The complex formed by a chlorine substitutional on oxygen and an aluminum vacancy in α-Al2O3 (charge +1, spin 1/2, about C1 symmetry, nucleus: O with 4 Al at 1.87 to 2.00 Å, 2.33 Å from the atom with the most spin) was studied in HSE06 (remark: the ground state is unsure), where its site-projected net spin of p character (PAW sphere) equals 0.057 electrons.
Within HSE06, hydrogen in an interstitial position in hexagonal La2O3 in P-3m1 (charge 0, spin 1/2, about D3d symmetry, nucleus: O with 4 La at 2.35 to 2.44 Å and 1 H at 2.47 Å, 2.47 Å from the atom with the most spin, mean of 6 alike) (remark: this charge is never the stable one) is found to have a site-projected net spin of p character (PAW sphere) of 0.049 electrons.
Fe on Hf's site in monoclinic HfO2 in P21/c (charge -1, spin 5/2, about C1 symmetry, nucleus: O with 3 Hf at 2.11 to 2.19 Å and 1 Fe at 2.30 Å, 2.3 Å from the atom with the most spin) was studied in HSE06, where its site-projected net spin of p character (PAW sphere) equals 0.037 electrons.
A platinum substitutional on gallium in InGaZnO4 in P2/m (Ga and Zn ordered in rows, charge 0, spin 1/2, about Cs symmetry, nucleus: O with 1 Ga at 1.83 Å, 1 Zn at 2.01 Å and 1 Pt at 2.02 Å, 2.02 Å from the atom with the most spin, mean of 2 alike) was studied in HSE06, where its site-projected net spin of p character (PAW sphere) equals 0.031 electrons.
Antisite oxygen on the nitrogen sublattice in Si2N2O in Cmc2_1 (charge -2, spin 1/2, about C1 symmetry, nucleus: O with 2 Si at 1.61 to 1.71 Å, 3.65 Å from the atom with the most spin) was studied in HSE06 (remark: this charge is never the stable one), where its site-projected net spin of p character (PAW sphere) equals 0.010 electrons.
Within HSE06, Mg on In's site next to a vacancy of In in bixbyite In2O3 in Ia-3 (charge 0, spin 1, on the In site with 6 O at a mean 2.18 Å and the In site with 6 O at a mean 2.19 Å, about C1 symmetry, nucleus: O with 3 In at 2.06 to 2.15 Å, 3.61 Å from the atom with the most spin) is found to have a site-projected net spin of p character (PAW sphere) of 0.023 electrons.
B on Si's site next to B on Si's site in beta-Si3N4 in P63/m (charge -1, spin 1/2, about Cs symmetry, nucleus: N with 3 Si at 1.72 to 1.73 Å, 2.83 Å from the atom with the most spin, mean of 2 alike) was studied in HSE06, where its site-projected net spin of p character (PAW sphere) equals 0.038 electrons.
Within HSE06, N on C's site next to interstitial H in 4H-SiC in P63mc (4H polytype, charge +1, spin 1/2, on the quasi-cubic site of C, about Cs symmetry, nucleus: N with 4 Si at 1.89 to 1.92 Å, part of the defect, 2.3 Å from the atom with the most spin) (remark: this charge is never the stable one) is found to have a site-projected net spin of p character (PAW sphere) of 0.013 electrons.
N on O's site next to a vacancy of O in β-Ga2O3 in C2/m (charge 0, spin 1/2, on the O site with 3 Ga at a mean 1.91 Å and the O site with 4 Ga at a mean 2.01 Å, about Cs symmetry, nucleus: N with 4 Ga at 1.91 to 1.98 Å, part of the defect, 4.16 Å from the atom with the most spin) was studied in HSE06 (remark: this charge is never the stable one), where its site-projected net spin of p character (PAW sphere) equals 0.018 electrons.
Within HSE06, an oxygen substitutional on nitrogen in hexagonal BN (at the measured lattice, charge 0, spin 1/2, about Cs symmetry, nucleus: N with 3 B at 1.42 to 1.47 Å, 1.47 Å from the atom with the most spin, mean of 2 alike) is found to have a site-projected net spin of p character (PAW sphere) of 0.001 electrons.
An aluminum substitutional on titanium in anatase TiO2 in I4_1/amd (charge 0, spin 1/2, about Cs symmetry, nucleus: O with 1 Al at 1.94 Å and 2 Ti at 2.07 to 2.28 Å, with the most spin) was studied in HSE06 (remark: a lower, rearranged state exists), where its site-projected net spin of p character (PAW sphere) equals 0.700 electrons.
A gallium vacancy in wurtzite GaN in P6_3mc (charge 0, spin 3/2, about C3v symmetry, nucleus: N with 3 Ga at 1.92 Å, with the most spin, mean of 4 alike) was studied in HSE06, where its site-projected net spin of p character (PAW sphere) equals 0.445 electrons.
The complex formed by an aluminum substitutional on hafnium and an oxygen vacancy in ordered Hf0.5Zr0.5O2 in Pc (polar orthorhombic phase, Hf and Zr in alternate (001) planes, charge +2, spin 1/2, on the O site with 2 Hf and 2 Zr at a mean 2.19 Å, about C1 symmetry, nucleus: O with 2 Hf at 2.05 to 2.25 Å and 1 Zr at 2.10 Å, 2.62 Å from the atom with the most spin) was studied in HSE06, where its site-projected net spin of p character (PAW sphere) equals 0.058 electrons.
Within HSE06, the complex formed by a phosphorus substitutional on silicon and hydrogen in an interstitial position in α-quartz SiO2 (charge -1, spin 1/2, about C1 symmetry, nucleus: O with 2 Si at 1.61 Å, 3.78 Å from the atom with the most spin) (remark: this charge is never the stable one) is found to have a site-projected net spin of p character (PAW sphere) of 0.002 electrons.
A silicon substitutional on nitrogen in wurtzite AlN (charge +1, spin 1, about Cs symmetry, nucleus: N with 4 Al at 1.87 to 1.91 Å, 3.14 Å from the atom with the most spin, mean of 2 alike) was studied in HSE06, where its site-projected net spin of p character (PAW sphere) equals 0.051 electrons.
Carbon in an interstitial position in monoclinic ZrO2 (charge +3, spin 1/2, about C1 symmetry, nucleus: O with 4 Zr at 2.10 to 2.32 Å, 2.48 Å from the atom with the most spin) was studied in HSE06 (remark: this charge is never the stable one), where its site-projected net spin of p character (PAW sphere) equals 0.026 electrons.
Within HSE06, a nitrogen substitutional on oxygen in wurtzite ZnO (charge +2, spin 1/2, about Cs symmetry, nucleus: O with 1 N at 1.36 Å and 1 Zn at 2.00 Å, 1.36 Å from the atom with the most spin) (remark: this charge is never the stable one) is found to have a site-projected net spin of p character (PAW sphere) of 0.290 electrons.
Within HSE06, the complex formed by an oxygen vacancy and an oxygen vacancy in periclase (MgO) (charge +1, spin 1/2, about D2h symmetry, nucleus: O with 6 Mg at 2.05 to 2.12 Å, 2.09 Å from the atom with the most spin, mean of 4 alike) is found to have a site-projected net spin of p character (PAW sphere) of 0.007 electrons.
The complex formed by a hafnium vacancy and hydrogen in an interstitial position in zircon-type HfSiO4 (charge 0, spin 1/2, about C1 symmetry, nucleus: O with 1 Si at 1.63 Å and 2 Hf at 2.11 to 2.29 Å, 2.82 Å from the atom with the most spin) was studied in HSE06 (remark: this charge is never the stable one), where its site-projected net spin of p character (PAW sphere) equals 0.020 electrons.